DFT results

With r²SCAN-D4/SMD//B3LYP-D4, we obtain for the reaction in water in which peracetic acid oxidizes the Si–Si bond of Si(SiH3)(OH)F–SiH3 (a molecular model of silicon) (3 more waters included explicitly, 1 mol dm⁻³ etchant, oxidation proceeds stepwise) (remark: this method missed its lab check; the change with temperature is unreliable) a log10 of the Eyring rate constant per bond (s⁻¹) at 80 °C and 1 M etchant of 6.2.

With LC-ωPBE-D3(BJ)/SMD//B3LYP-D4, we obtain for the aqueous oxidation of the Si-H bond of Si(OSiH3)(SiH3)2-H (a cluster model of silicon's native oxide) by peracetic acid (3 further explicit waters, etchant at 1 mol/L, multistep oxidation) (remark: this method missed its lab check; the change with temperature is unreliable) a log10 of the Eyring rate constant per bond (s⁻¹) at 80 °C and 1 M etchant of -6.2.

Calculations on the aqueous GeH2(OH)-TeGeH3 + OH⁻ reaction (Ge–Te cleavage, GeTe cluster model) (1 M etchant, +3 explicit H2O, direct reaction, no adduct formed) with LC-ωPBE-D3(BJ)/SMD//B3LYP-D4 (remark: this method missed its lab check; the change with temperature is unreliable) yield a log10 of the Eyring rate constant per bond (s⁻¹) at 80 °C and 1 M etchant of 3.4.

Calculations on the reaction of H3O⁺(aq) with the GaP model cluster Ga(OH)2(H2O)-PH2 that hydrolyzes the Ga–P bond (reactants plus 2 explicit H2O, etchant conc. 1 M, hydrolysis route) with r²SCAN-D4/SMD//B3LYP-D4 (remark: this method missed its lab check; the change with temperature is unreliable; the metal has fewer neighbors than in many solids, so may react far more easily than its film; the metal may hold too few waters; ωB97M-V's barriers on metals are below measured ones) yield a log10 of the Eyring rate constant per bond (s⁻¹) at 80 °C and 1 M etchant of 4.6 and a log10 of the Eyring rate constant per bond (s⁻¹) at 160 °C and 1 M etchant of 6.1.

With r²SCAN-D4/SMD//B3LYP-D4, we obtain for the reaction Si(OSiH3)F2-OSiH3 + CH3COOH (aq, Si-O cleavage, SiO2 cluster model) (3 additional explicit water molecules, 1 M etchant, associative mechanism) (remark: this method missed its lab check; the change with temperature is unreliable) a log10 of the Eyring rate constant per bond (s⁻¹) at 80 °C and 1 M etchant of -0.3.

Calculations on F⁻-induced scission of the Ge-H bond of GeH(GeH3)2-H (a Ge model cluster) in water (1 M etchant, +3 explicit H2O, direct reaction, no adduct formed) with r²SCAN-D4/SMD//B3LYP-D4 (remark: this method missed its lab check; the change with temperature is unreliable; ωB97M-V's barriers for Ge and SiGe are far above those from measured etch rates) yield a log10 of the Eyring rate constant per bond (s⁻¹) at 80 °C and 1 M etchant of -11.7.

Calculations on Si-O bond breaking by H2O, with assistance from NH3, in the water-solvated Si(OH)3-OSiH3 cluster model of SiO2 (3 additional explicit water molecules, 1 M etchant, associative mechanism) with PBE0-D3(BJ)/SMD//B3LYP-D4 (remark: this method missed its lab check; the change with temperature is unreliable) yield a log10 of the Eyring rate constant per bond (s⁻¹) at 80 °C and 1 M etchant of 2.4.

Calculations on the cleavage of the Si–N bond in the silicon nitride model cluster Si(NH2)3-NH2 by aqueous OH⁻ in the presence of N(CH3)4⁺ (reactants plus 3 explicit H2O, preformed etchant complex conc. 1 M, associative mechanism) with ωB97M-V/C-PCM//B3LYP-D4 (remark: this method missed its lab check; the change with temperature is unreliable; ωB97M-V's Si-N barriers are far below those from measured etch rates) yield a log10 of the Eyring rate constant per bond (s⁻¹) at 80 °C and 1 M preassociated etchant of 2.2.

Calculations on the aqueous Si(OH)2F-F + OH⁻ reaction (Si-F bond broken) (3 additional explicit water molecules, 1 M etchant, associative mechanism) with r²SCAN-D4/SMD//B3LYP-D4 (remark: this method missed its lab check; the change with temperature is unreliable) yield a log10 of the Eyring rate constant per bond (s⁻¹) at 80 °C and 1 M etchant of 5.3.

Calculations on the aqueous cleavage of the Si-C bond of Si(OH)3-C≡CH (a cluster model of a low-k film, as made or after a plasma) by F⁻ (3 additional explicit water molecules, 1 M etchant, associative mechanism) with r²SCAN-D4/SMD//B3LYP-D4 (remark: this method missed its lab check; the change with temperature is unreliable; B3LYP-D4 and ωB97M-V disagree, so the saddle may be misplaced) yield a log10 of the Eyring rate constant per bond (s⁻¹) at 80 °C and 1 M etchant of 4.2.

With LC-ωPBE-D3(BJ)/SMD//B3LYP-D4, we obtain for B-N bond breaking by H2O, with assistance from H3PO4, in the water-solvated B(OH)2-NHSiH3 cluster model of SiBN (3 additional explicit water molecules, 1 M etchant, associative mechanism) (remark: this method missed its lab check; the change with temperature is unreliable) a log10 of the Eyring rate constant per bond (s⁻¹) at 80 °C and 1 M etchant of 2.2 and a log10 of the Eyring rate constant per bond (s⁻¹) at 160 °C and 1 M etchant of 2.4.

Calculations on the aqueous Ge(OH)3-OGeH3 + HCl reaction (Ge–O cleavage, GeO2 cluster model) (reactants plus 3 explicit H2O, preformed etchant complex conc. 1 M, associative mechanism) with r²SCAN-D4/SMD//B3LYP-D4 (remark: this method missed its lab check; the change with temperature is unreliable) yield a log10 of the Eyring rate constant per bond (s⁻¹) at 80 °C and 1 M preassociated etchant of 6.7.

Calculations on Si–C bond cleavage by aqueous OH⁻ in the low-k organosilicate cluster model SiF3-CH3 (2 additional explicit water molecules, 1 M etchant, associative mechanism) with r²SCAN-D4/SMD//B3LYP-D4 (remark: this method missed its lab check; the change with temperature is unreliable) yield a log10 of the Eyring rate constant per bond (s⁻¹) at 80 °C and 1 M etchant of -6.2.

Calculations on the aqueous cleavage of the Al-O bond of [Al(OH)3-OSi(OH)3]⁻ (a cluster model of a silicate of Al) by H3PO4 (3 further explicit waters, etchant at 1 mol/L, a path on which the metal first binds the new group) with PBE0-D3(BJ)/SMD//B3LYP-D4 (remark: this method missed its lab check; the change with temperature is unreliable; the metal has fewer neighbors than in many solids, so may react far more easily than its film; the metal may hold too few waters; ωB97M-V's barriers on metals are below measured ones; forms with a further bridge, which can be much lower, were left out) yield a log10 of the Eyring rate constant per bond (s⁻¹) at 80 °C and 1 M etchant of 5.5 and a log10 of the Eyring rate constant per bond (s⁻¹) at 160 °C and 1 M etchant of 6.6.

With ωB97M-V/C-PCM//B3LYP-D4, we obtain for the aqueous cleavage of the Si-Si bond of Si(OSiH3)(SiH3)(OH)-SiH3 (a cluster model of silicon with oxygen) by OH⁻ (3 additional explicit water molecules, 1 M etchant, associative mechanism) (remark: this method missed its lab check; the change with temperature is unreliable) a log10 of the Eyring rate constant per bond (s⁻¹) at 80 °C and 1 M etchant of 5.6.

With DLPNO-CCSD(T)/CBS//B3LYP-D4 plus ωB97M-V/SMD solvation, we obtain for the aqueous cleavage of the Si-Si bond of Si(BH3⁻)(SiH3)(OH)-SiH3 (a cluster model of silicon with boron) by HF2⁻ (3 further explicit waters, etchant at 1 mol/L, direct path with no adduct) (remark: this method missed its lab check; the change with temperature is unreliable; continuum solvation is poor at so high a charge) a log10 of the Eyring rate constant per bond (s⁻¹) at 80 °C and 1 M etchant of -2.7.

Calculations on the aqueous cleavage of the Nb-N bond of NbO(OH)2-NHNbO(OH)2 (a cluster model of the oxidised surface of a nitride of Nb) by water (3 further explicit waters, in pure water, hydrolysis) with r²SCAN-D4/SMD//B3LYP-D4 (remark: this method missed its lab check; the change with temperature is unreliable; the metal has fewer neighbors than in many solids, so may react far more easily than its film; the metal may hold too few waters; ωB97M-V's barriers on metals are below measured ones; forms with a further bridge, which can be much lower, were left out) yield a lg(k/s⁻¹) per bond from Eyring theory in pure H2O at 80 °C of 9.2 and a lg(k/s⁻¹) per bond from Eyring theory in pure H2O at 160 °C of 10.0.

Calculations on the aqueous cleavage of the In-As bond of In(OH)2(H2O)-AsH2 (a cluster model of InAs) by HBr (3 further explicit waters, etchant at 1 mol/L, its parts already together, a path on which the metal first binds the new group) with ωB97M-V/C-PCM//B3LYP-D4 (remark: this method missed its lab check; the change with temperature is unreliable; the metal has fewer neighbors than in many solids, so may react far more easily than its film; the metal may hold too few waters; ωB97M-V's barriers on metals are below measured ones) yield a log10 of the Eyring rate constant per bond (s⁻¹) at 80 °C and 1 M preassociated etchant of -4.7.

With LC-ωPBE-D3(BJ)/SMD//B3LYP-D4, we obtain for the aqueous Si(NH2)3-CH2SiH3 + OH⁻ reaction (Si–C cleavage, SiCN cluster model) (3 additional explicit water molecules, 1 M etchant, associative mechanism) (remark: this method missed its lab check; the change with temperature is unreliable) a log10 of the Eyring rate constant per bond (s⁻¹) at 80 °C and 1 M etchant of -6.6.

With r²SCAN-D4/SMD//B3LYP-D4, we obtain for the aqueous oxidation of the Si-Si bond of SiH(OH)-SiH2 in the ring SiH(OH)(SiH2)4 (a cluster model of amorphous silicon) by HO2⁻ (3 more waters included explicitly, 1 mol dm⁻³ etchant, oxidation proceeds stepwise) (remark: this method missed its lab check; the change with temperature is unreliable) a log10 of the Eyring rate constant per bond (s⁻¹) at 80 °C and 1 M etchant of 8.3.

Calculations on the aqueous cleavage of the Si-Si bond of Si(OH)3-SiH2BH3⁻ (a cluster model of boron-doped silicon) by F⁻ (3 additional explicit water molecules, 1 M etchant, associative mechanism) with ωB97M-V/C-PCM//B3LYP-D4 (remark: this method missed its lab check; the change with temperature is unreliable; continuum solvation is poor at so high a charge) yield a log10 of the Eyring rate constant per bond (s⁻¹) at 80 °C and 1 M etchant of -4.8.

Calculations on the aqueous cleavage of the Si-C bond of Si(OH)3-CH2NH2 (a cluster model of a low-k film, as made or after a plasma) by HF2⁻ (3 additional explicit water molecules, 1 M etchant, associative mechanism) with PBE0-D3(BJ)/SMD//B3LYP-D4 (remark: this method missed its lab check; the change with temperature is unreliable; B3LYP-D4 and ωB97M-V disagree, so the saddle may be misplaced) yield a log10 of the Eyring rate constant per bond (s⁻¹) at 80 °C and 1 M etchant of -4.0.

With LC-ωPBE-D3(BJ)/SMD//B3LYP-D4, we obtain for hydrolytic B-O cleavage of B(OH)F-OSi(OH)3 (a cluster representing borosilicate glass) by aqueous acid (H3O⁺) (3 additional explicit water molecules, 1 M etchant, associative mechanism) (remark: this method missed its lab check; the change with temperature is unreliable; probably too high, as the hydronium must stay beside the bond) a log10 of the Eyring rate constant per bond (s⁻¹) at 80 °C and 1 M etchant of 2.0 and a log10 of the Eyring rate constant per bond (s⁻¹) at 160 °C and 1 M etchant of 2.0.

Calculations on the wet-etch step in which aqueous F⁻ breaks the Si-N bond of the SiCN cluster model Si(CH3)(NH2)2-NHSiH3 (3 additional explicit water molecules, 1 M etchant, associative mechanism) with ωB97M-V/C-PCM//B3LYP-D4 (remark: this method missed its lab check; the change with temperature is unreliable; ωB97M-V's Si-N barriers are far below those from measured etch rates) yield a log10 of the Eyring rate constant per bond (s⁻¹) at 80 °C and 1 M etchant of -3.3.